First-principles data

Pb2CdSnTe4 (P2/m); GGA-PBEsol; volume: 31.1 Å³/atom
permingeatite (Cu3SbSe4), uniaxial strain ∥ [001]: +2%; HSE; density of states within about 0.2 eV of the Fermi level: 0.061 states/eV per atom
NbVO4 (niobium vanadium oxide) (Pmc21, no. 26); r2SCAN-L; largest spin moment on one atom: 1.740 μB
Cd5ZnS3Se3 (P3m1); PBEsol+D3(BJ) (remark: doubtful: it includes the strain energy of another functional's geometry); formation energy: -0.55 eV/atom
ordered InAs0.375Sb0.625 (C222, no. 21), fixed In8P3Sb5 cell; GGA-PBEsol; density of states within about 0.4 eV of the Fermi level: 0.401 states/eV per atom
YSc4AlN6 (yttrium scandium aluminum nitride) (P3m1, no. 156); rMS-RPBEl (remark: doubtful: it includes the strain energy of another functional's geometry); formation energy: -1.58 eV/atom
W2CoPt2Ni (P4mm); PBEsol+DMFT; largest lasting moment of a d shell in the paramagnet: 1.622 μB; largest instantaneous moment of a d shell: 1.855 μB
Sn3P4 (tin phosphide) (P-43m, no. 215); PET-OMat-S (machine-learned potential); lowest optical phonon at the zone centre (negative if imaginary): 79.43 cm⁻¹
InGa3Al4N2As6 (Cm, no. 8); SevenNet-0 (machine-learned potential); volume: 22.2 Å³/atom
MoRh2Pt (Pmm2), +2.25% uniaxial strain along [010], other dimensions held; MACE-MPA-0 (machine-learned potential); energy relative to the unstrained cell: 9.434 meV/atom; uniaxial stress, positive in tension: 8.893 GPa
TaAsS (Immm, no. 71); PET-MAD-S 1.6 (machine-learned potential); lowest optical phonon at the zone centre (negative if imaginary): 93.93 cm⁻¹
La-Cd-Sn compound La5Cd2Sn (I4/mcm, no. 140); SCAN+rVV10 (remark: doubtful: it includes the strain energy of another functional's geometry); formation energy: -0.48 eV/atom
1T-PdSe2 (P-3m1); HSE06+D3(BJ); bulk modulus: 86 GPa
In3NAs2 (P3m1), at 1 GPa; SCAN+rVV10; density of states within about 0.4 eV of the Fermi level: 0.108 states/eV per atom
Ta-Ti compound Ta4Ti5 (I4/mmm, no. 139); r²SCAN; density of states within about 0.2 eV of the Fermi level: 1.803 states/eV per atom
ilmenite-type ZnSiO3 (R-3), -1% biaxial strain in the (10-10) plane; GGA-PBEsol; energy relative to the unstrained cell: 2.365 meV/atom; mean in-plane stress, positive in tension: -3.917 GPa